Calculated properties

[DD-r²SCAN] diamond-cubic germanium, In-vacancy complex (InGe–VGe), lowest-energy configuration for each charge state: P_min (q = -2, EF at VBM), lowest principal value of the elastic dipole tensor Pij (P > 0 for expansion) = -18.6 eV, intermediate principal value of the force dipole tensor (elastic dipole, positive for dilation of the crystal) in the -2 charge state, EF at the valence band top = -3.1 eV, largest elastic dipole eigenvalue at charge -2, Fermi energy at the valence-band maximum (positive if the lattice expands) = 2.2 eV
[ωB97M-V//ωB97X-D3(BJ)] ligand redistribution MoH(O)2F(g) + SiH4(g) → MoH2(O)2(g) + SiH3F(g) (remark: not checked against measurements): activation enthalpy at 298 K relative to the separated reactants on the singlet surface = 60.8 kJ mol⁻¹
[binary-encounter-Bethe (BEB) theory on G0W0 levels//ωB97X-D3(BJ)] gaseous Ru(C4H6)(CO)2, name: (butadiene)dicarbonylruthenium (remark: not checked against measurements): total cross section for ionization by electron impact at 10 eV = 0.723 Å², total cross section for ionization by electron impact at 12 eV = 1.97 Å², total cross section for ionization by electron impact at 15 eV = 4.15 Å², total cross section for ionization by electron impact at 20 eV = 8.87 Å², total cross section for ionization by electron impact at 30 eV = 15.9 Å², total cross section for ionization by electron impact at 50 eV = 21.6 Å²
[DFT-HSE06] monoclinic ZrO2 (P21/c), Ga on Zr's site next to Nb on Zr's site, charge -1, spin 1/2, about C1 symmetry, nucleus: O with 3 Zr at 2.15 to 2.27 Å and 1 Nb at 2.19 Å, 2.19 Å from the atom with the most spin: isotropic hyperfine interaction with the oxygen-17 nucleus = 1.47 MHz, anisotropic ¹⁷O hyperfine coupling constant b (A∥ = a + 2b) = -3.85 MHz, ¹⁷O NQCC = -1.11 MHz, EFG asymmetry parameter η = 0.12, Voronoi atomic spin population ρ = 0.036 electrons, spin-up minus spin-down p occupation in the atom's PAW sphere = 0.008 electrons
[optB86b-vdW on r²SCAN geometries] ScAl (Pm-3m, #221), Ir diffusion by exchange with a vacancy, substituting for Sc, as a complex with a vacant Sc site (remark: not checked against measurements; a lower resting form in this method isn't counted; may not be converged with the cell's size): vacancy–solute binding energy, positive for attraction = 0.12 eV
[DFT-HSE06] wurtzite aluminum nitride (P63mc, #186), B–Zr defect pair (BAl–ZrAl), lowest-energy configuration for each charge state (remark: not checked against measurements): P_min (q = +1, EF at VBM), lowest principal value of the elastic dipole tensor Pij (P > 0 for expansion) = -5.3 eV, intermediate principal value of the force dipole tensor (elastic dipole, positive for dilation of the crystal) in the +1 charge state, EF at the valence band top = -3.3 eV, largest elastic dipole eigenvalue at charge +1, Fermi energy at the valence-band maximum (positive if the lattice expands) = -0.5 eV
[r²SCAN+rVV10] fluorinated anatase TiO2(101), with 5.2 terminal F and 5.2 bridging F per nm², after adsorbing 3.4 HF per nm², 1.16 nm² cell (remark: a rebuilt layer, which a real surface needn't reach): average Bader charge, before surface modification, on surface O atoms that receive 1 added H = -1.18 e, mean Bader charge of surface O bonded to 1 added H, after modification = -1.22 e, ⟨d(O–Ti)⟩ of the intact back bonds before modification for surface O bonded to 1 of the added H atoms = 1.963 angstrom, average backbond length to Ti after the modification for surface O bound to 1 of the added H (intact backbonds only) = 1.968 angstrom
[DFT-r2SCAN] amorphous In-Zn oxide (In:Zn = 2:1), O atom (bonded to 4 In; 2.72 Å from the defect) at interstitial H (charge -1; as H on metal; nearest metals In at 1.9 Å, In at 2.0 Å, In at 2.2 Å, In at 3.0 Å and Zn at 3.3 Å) (remark: such values missed their lab check; a learned potential made the glass; usually not the lowest form at this charge; includes a lasting rearrangement of the glass): oxygen-17 quadrupolar coupling C_Q = -1.51 MHz, EFG asymmetry parameter η = 0.47
[harmonic transition-state theory on rev-vdW-DF2] fragmentation of surface-bound Al(N(CH3)2)3Cl into Al(N(CH3)2)2Cl and N(CH3)2 adsorbates on the (110) face of RuAl with a mixed aluminum–ruthenium top layer (remark: this method missed its lab check on barriers): base-10 logarithm of the forward reaction rate constant in s⁻¹ at 200 °C = 9.0, base-10 logarithm of the forward reaction rate constant in s⁻¹ at 300 °C = 9.6, base-10 logarithm of the forward reaction rate constant in s⁻¹ at 400 °C = 10.1, log10 of the backward rate constant in site⁻¹ s⁻¹ at 300 °C and unit coverages = 4.8
[transition-state theory with Eckart tunneling on PBE0-D3(BJ)//ωB97X-D3(BJ)] gas-phase abstraction reaction of IrH(CO)4 with NH2 to give Ir(CO)4 and NH3 (remark: not checked against measurements; overstated, as the saddle lies below the reactants; strong spin-orbit coupling is left out): log10 k_HPL at 100 °C (k in cm³/molecule/s) = -12.0, log10 k_HPL at 200 °C (k in cm³/molecule/s) = -12.1, log10 k_HPL at 300 °C (k in cm³/molecule/s) = -12.2, log10 k_HPL at 400 °C (k in cm³/molecule/s) = -12.2
[DFT-HSE06] carbon (C) (Fd-3m, #227), substitutional W impurity (WC), net spin moment: 0 μB for charge +2, 1 μB for charge +1: configuration coordinate displacement ΔQ for the +2/+1 transition = 7.16 amu^½ Å, largest atom displacement on changing charge state, +2/+1 = 0.50 angstrom
[binary-encounter-Bethe (BEB) theory on G0W0 levels//ωB97X-D3(BJ)] gaseous Y(SH)2, name: bis(sulfanyl)yttrium (remark: not checked against measurements): peak total electron-impact ionisation cross-section = 14.7 Å², electron energy at which the ionization cross section peaks = 56 eV
[PBE0-D3(BJ)/SMD//B3LYP-D4] the aqueous cleavage of the Al-P bond of AlCl2(H2O)-PH2 (a cluster model of AlP) by acid hydrolysis with H3O⁺, 3 further explicit waters, etchant at 1 mol/L, hydrolysis (remark: this method missed its lab check; the metal has fewer neighbors than in many solids, so may react far more easily than its film; the metal may hold too few waters; ωB97M-V's barriers on metals are below measured ones): ΔG‡ at 25 °C (maximum rise in G from the reactants or any prior minimum) = 27.1 kJ mol⁻¹, common logarithm of the transition-state theory (TST) rate per bond per second in 1 molar etchant at 25 °C = 8.0
[DFT-r2SCAN] amorphous Ga-Zn oxide (Ga:Zn = 2:1), O atom (of a hydroxyl; neighbours Zn at 1.98 Å (which has 3 O), Zn at 2.00 Å (4 O); H at 0.977 Å; 0.98 Å from the defect) at interstitial H (charge -1; as a hydroxyl; nearest metals Zn at 2.2 Å, Zn at 2.5 Å, Ga at 2.5 Å, Ga at 2.7 Å and Ga at 2.7 Å) (remark: not checked against measurements; a learned potential made the glass; the structure isn't a minimum in HSE06; metals trap two of the electrons; includes a lasting rearrangement of the glass; without the cell's charged background, about 0.2 eV higher per unit of positive charge; with the core hole its sign may differ): initial-state contribution to the O 1s binding energy shift from the average over O atoms in the defect-free film = -0.07 eV, initial-state O 1s core-level shift (CLS) from the same atom's binding energy in the pristine structure = 0.32 eV
[rev-vdW-DF2] SiO2(101) (α-cristobalite, 4.9 single silanols/nm²), band of the bend of OH bonded to Si (mixed with the Si-O stretch of OH bonded to Si; motion of the slab's own bonds; the higher in wavenumber of 2 such; one mode per cell) at the reacting site before the step O-MoOCl3* + H2O → O-MoOCl2(OH)* + HCl (earlier: MoOCl4 binds at O-H and loses Cl as HCl), cell covering 1.6 square nanometres (remark: not checked against measurements): out-of-plane IR intensity per cell = 100 km/mol
[r²SCAN+rVV10 on rescaled r²SCAN geometries] Ti2AlC (P63/mmc), interstitial N, under 1 bar each of NH3 and H2, if no compound forms (remark: not checked against measurements; beyond the dilute limit, so only a formal value): log₁₀ solubility of N (N/host atomic ratio) at 100 °C = 13.1, log₁₀ solubility of N (N/host atomic ratio) at 400 °C = 7.5, log₁₀ solubility of N (N/host atomic ratio) at 800 °C = 5.2
[PBEsol at r²SCAN's lattice] 4H-SiC (P63mc), Mg on Si's site next to Ti on Si's site, 4H polytype, charge 0, C1 symmetry, local vibrational mode: the highest of 4, mostly of atoms other than the defect's Mg, in a phonon gap (remark: its lab check passed, but had no case like this; the ground state's spin is unsure): harmonic vibrational frequency = 665 cm⁻¹
[r²SCAN+rVV10//rev-vdW-DF2] SiH2I2* → SiH2I* + I* on the Ni-terminated δ-Ni2Si(100) surface (b < a < c setting) with 5.7 Cl/nm² preadsorbed, 1.05 nm² of surface per periodic cell (remark: the same calculation in rev-vdW-DF2 missed its lab check on clean surfaces' barriers): transition-state energy relative to the separately adsorbed products = 1.65 eV, ETS − E(gas-phase reactant) = -1.43 eV, ETS(covered) − ETS(clean), both relative to the gas phase = 1.08 eV
[r²SCAN+rVV10] (10-10) surface of GaN with one NH2 group bound to each outermost gallium atom and one hydrogen atom to each outermost nitrogen atom, O atom (in C5H7O2, which has no bond to the surface; bonded to C; accepting 3 H bonds from N; one of 2 alike) of reacted acetylacetone (enol) (split into C5H7O2 (with no bond to the surface) and H (on N)), adsorbate coverage of 1.01 per nm² (remark: other products may be lower): r(O-C) = 1.26 angstrom, minimum H-to-acceptor distance in H-bonds accepted from nitrogen donors = 2.12 angstrom, z − z(top heavy atom of the adsorbate-free surface) = 0.6 angstrom
[DFT-HSE06] rutile SnO2 (P42/mnm), Ni on Sn's site, charge -1, spin 3/2, about D2h symmetry (remark: the ground state is unsure): total nickel spin population = 2.21 electrons, total oxygen spin population = 0.78 electrons, total tin spin population = 0.01 electrons
[transition-state theory on rev-vdW-DF2//r²SCAN+rVV10] clean GaAs(001)-c(4×4)α, reaction CCl4(g) → CCl3* + Cl* (dissociative adsorption; CCl3 goes to the As atom and Cl to the Ga atom) at the two atoms of one dimer (bare Ga and bare As), the dimer is the middle one of its block, 1.28 nm² cell (remark: r2SCAN+rVV10 missed its lab check on barriers): log10 of the rate in s⁻¹ per unoccupied site for gas-phase reactant at 1 Torr crossing the barrier at 400 °C = 3.1, log10 of the rate in s⁻¹ per unoccupied site for gas-phase reactant at 1 Torr crossing the barrier at 550 °C = 3.0, log10 of the rate in s⁻¹ per unoccupied site for gas-phase reactant at 1 Torr crossing the barrier at 700 °C = 3.0, log k (base 10, s⁻¹) referenced to the adsorbed state, T = 400 °C = 10.4, log k (base 10, s⁻¹) referenced to the adsorbed state, T = 550 °C = 10.9, log k (base 10, s⁻¹) referenced to the adsorbed state, T = 700 °C = 11.2
[ωB97M-V/SMD//B3LYP-D4] splitting of the W–N bond of WO2(OH)-NHWO2OH (a molecular model of the oxidised surface of tungsten nitride) on reaction with H3PO4 in water, 3 additional explicit water molecules, 1 M etchant, alternative to the lowest pathway found, incoming group binds to the metal first (remark: this method missed its lab check; the metal has fewer neighbors than in many solids, so may react far more easily than its film; the metal may hold too few waters; ωB97M-V's barriers on metals are below measured ones; forms with a further bridge, which can be much lower, were left out): ΔG‡ at 25 °C (maximum rise in G from the reactants or any prior minimum) = 38.8 kJ mol⁻¹
[HSE06 on r²SCAN geometries] amorphous oxide of In and Ga in the atomic ratio 2:1, In atom (bonded to 5 O at 2.09 to 2.21 Å), quenched structure 7, no defects (remark: such values missed their lab check, which had only other elements; a learned potential made the glass; the sign means little, as η is near 1): ¹¹⁵In quadrupolar coupling constant C_Q = -218 MHz
[RPBE//rev-vdW-DF2] MoF6(ads) → MoF5(ads) + F(ads) on Mo(321) at a B precoverage of 16.2 nm⁻², 1.11 nm² of surface per periodic cell (remark: the surface itself rearranges; the search may have missed a lower arrangement of the layer; DFT didn't follow the whole path): activation energy (Ea) relative to the adsorbed reactant state = 1.25 eV, ETS − E(gas-phase reactant) = 0.17 eV
[HSE06 on r²SCAN geometries] amorphous multicomponent oxide with In, Ga and Zn cations in a mole ratio of 1:3:2, H atom (neighbours Zn at 1.68 Å (which has 3 O), Zn at 1.72 Å (4 O); nearest O at 2.40 and 2.58 Å) at interstitial H (charge -1; as H on metal; nearest metals Zn at 1.7 Å, Zn at 1.7 Å, Ga at 2.6 Å, Ga at 3.0 Å and Zn at 3.6 Å) (remark: such values missed their lab check, which had only other elements; a learned potential made the glass; usually not the lowest form at this charge): ²H NMR quadrupolar coupling parameter C_Q = 0.062 MHz, EFG asymmetry parameter η = 0.21
[a collision-limit estimate on CCSD(T)//PBE0-D3(BJ)] gas-phase reaction [Ca(OMe)2]2 → 2 Ca(OMe)2 (remark: not checked against measurements): log10 of an upper bound on the high-pressure rate constant in s⁻¹ at 200 °C = -8.4, log10 of an upper bound on the high-pressure rate constant in s⁻¹ at 300 °C = -3.7, log10 of an upper bound on the high-pressure rate constant in s⁻¹ at 400 °C = -0.3
[RPBE on r²SCAN geometries] niobium nitride (NbN) (P-6m2, #187), Bi-on-N substitution (BiN) (remark: not checked against measurements): solution energy of Bi relative to bulk Bi and N2 = 11.69 eV
[DFT-r2SCAN] amorphous oxide of In and Ga in the atomic ratio 1:5, O atom (bonded to 1 In and 3 Ga; 2.77 Å from the defect) at an O vacancy with two H 3.9 and 4.1 Å away (charge 0; as two H on metals; the missing O was bonded to 3 Ga; the metals nearest to the vacant site are Ga at 2.1 Å, Ga at 2.1 Å, Ga at 2.8 Å, Ga at 2.9 Å and Ga at 2.9 Å) (remark: not checked against measurements; a learned potential made the glass; includes a lasting rearrangement of the glass; with the core hole its sign may differ): initial-state contribution to the O 1s binding energy shift from the average over O atoms in the defect-free film = 0.21 eV, initial-state O 1s core-level shift (CLS) from the same atom's binding energy in the pristine structure = -0.20 eV
[harmonic transition-state theory on optB88-vdW//rev-vdW-DF2] reaction Ni(Me-amd)2* → Ni(CH3NC(CH3)NCH2)(Me-amd)* + H* on Al/Ni-terminated NiAl(110) precovered with 5.5 C2H5 per nm², 1.64 nm² cell, Me-amd: N,N'-dimethylacetamidinate (remark: the same calculation in rev-vdW-DF2 missed its lab check on clean surfaces' barriers; the barrier may be far too high, as the path may not begin at the reactant's lowest pose; counts from the reactant's rearranged layer; the top may be too high, as its layer is in a higher form than the reactant's; the search may have missed a lower arrangement of the layer; getting through the layer probably has a higher barrier; may be too fast, as any rise to the separated fragments isn't counted): base-10 logarithm of the reaction probability per incident gas molecule at 300 °C, if not blocked by the layer = -17.5
[DFT-PBEsol] antipolar Pbca-ZrO2 with 1.56% O-site vacancies that are not charge-compensated, Zr32O63 cell, energetically most favorable orientation of this phase when held to the polar phase's (001) plane at 0% equibiaxial strain (remark: not checked against measurements): shortest edge length of the pseudo-cubic unit cell = 5.023 angstrom, bpc (apc ≤ bpc ≤ cpc) = 5.051 angstrom, max(apc, bpc, cpc) = 5.255 angstrom
[DFT-r2SCAN] beta-gallium(III) oxide, Li–Ti defect pair (LiGa–TiGa), net charge -1, at the Ga lattice position having 6 O atoms 1.94 to 2.07 Å away (remark: such values missed their lab check, which had only other elements): Ga 2p XPS binding energy shift from the pristine host (initial-state approximation, one atom 2.7 Å away from the defect center) = -0.44 eV, Ga 2p XPS binding energy shift from the pristine host (initial-state approximation, one atom 4.0 Å away from the defect center) = -0.58 eV, Ga 2p XPS binding energy shift from the pristine host (initial-state approximation, one atom 4.1 Å away from the defect center) = -0.58 eV, Ga 2p XPS binding energy shift from the pristine host (initial-state approximation, one atom 4.4 Å away from the defect center) = -0.70 eV, Ga 2p XPS binding energy shift from the pristine host (initial-state approximation, one atom 4.7 Å away from the defect center) = -0.17 eV
[r²SCAN+rVV10] non-crystalline TiSi2O6, one Xe atom, at one cell's bottleneck, in a ring of 2 Ti, 5 Si and 7 O atoms, centred 1.53 Å from the nearest atom of the undisturbed glass, closest contact Xe to Ti 2.74 Å (remark: a learned potential made the glass; bonds of the glass change): length of the diffusive jump over the energy barrier = 4.4 angstrom, greatest start-to-end displacement of an atom of the glass matrix in the activated hop = 1.0 angstrom, single-hop migration barrier from the shallower site (coarser settings) = 0.33 eV, single-hop migration barrier from the deeper site (coarser settings) = 2.75 eV